compound  symmetry  method  remark  formation energy referenced to the P3m1 phases of Pb<sub>2</sub>SiGe<sub>3</sub> and Pb<sub>2</sub>SiC<sub>3</sub> [meV atom⁻¹]
trigonal Pb<sub>2</sub>SiGeC<sub>2</sub>  No. 156  PET-MAD-S 1.6 (machine-learned potential)  doubtful: the cell and its end members may not have kept one structure  -52.12